Formula  System  Theory  Result
aqueous-phase [Co(C₂HO₄)(H₂O)₅]2+  octahedral, singlet, ligand bound by 1 carboxyl O, protonated at carboxyl O; ligand, in any protonation state: oxalate  B3LYP-D4/C-PCM with no outer waters  O-H bond length of the most positive H 0.976 Å; zero-point energy 445.7 kJ/mol; coordination number of Co 6
[Ir(C₂H₈N₂)(H₂O)₄]3+ in water  octahedral, singlet, ligand bound by 2 amine N; ligand, in any protonation state: ethylenediamine  B3LYP-D4/C-PCM with no outer waters  O-H bond length of the most positive H 0.975 Å; zero-point energy 583.7 kJ/mol; coordination number of Ir 6
[TiF(OH)₄]2- in aqueous media  trigonal bipyramidal, doublet  B3LYP-D4/C-PCM with no outer waters  O-H bond length of the most positive H 0.968 Å; zero-point energy 132.2 kJ/mol; coordination number of Ti 5
aqueous [Hg(SO4)(OH)(H2O)2]⁻  distorted seesaw, singlet, ligand bound by 1 sulfuryl O; ligand, in any protonation state: sulfate  B3LYP-D4/C-PCM with no outer waters  O-H bond length of the most positive H 0.969 Å; zero-point energy 203.2 kJ/mol; coordination number of Hg 4
[Sr(C₆H₅O₇)(OH)(H₂O)₄]2- in aqueous media  distorted square antiprismatic, singlet, ligand bound by 1 alcohol OH and 2 carboxyl O, protonated at coordinated alcohol O; ligand, in any protonation state: citrate  B3LYP-D4/C-PCM with no outer waters  O-H bond length of the most positive H 0.969 Å; zero-point energy 586.9 kJ/mol; coordination number of Sr 8
aqueous [In(C2H3O2)3(H2O)3]  octahedral, singlet, ligand bound by 3 carboxyl O; ligand, in any protonation state: acetate  B3LYP-D4/C-PCM with no outer waters  O-H bond length of the most positive H 0.972 Å; zero-point energy 595.1 kJ/mol; coordination number of In 6
uncharged aqueous species [Hf(C₅H₉NO₂)(OH)₄(H₂O)]  octahedral, singlet, ligand bound by 1 carboxyl O, protonated at amine N; ligand, in any protonation state: L-prolinate  B3LYP-D4/C-PCM with no outer waters  O-H bond length of the most positive H 0.970 Å; zero-point energy 577.7 kJ/mol; coordination number of Hf 6
aqueous [Ca(C2H7O7P2)(H2O)5]⁺  distorted pentagonal bipyramidal, singlet, ligand bound by 2 phosphoryl O, protonated at alcohol O and phosphoryl O ×3; ligand, in any protonation state: 1-hydroxyethane-1,1-diphosphonate  B3LYP-D4/C-PCM with no outer waters  O-H bond length of the most positive H 0.974 Å; zero-point energy 624.1 kJ/mol; coordination number of Ca 7